When a slab model of the (010) surface of TaPt2Si3 (≈9-Å-thick layer with the outermost Ta substituted by Ti, indices in the ordered crystal's lattice basis) is calculated with r2SCAN meta-GGA, the density of states within about 0.2 eV of the Fermi energy is 0.463 states/eV per atom.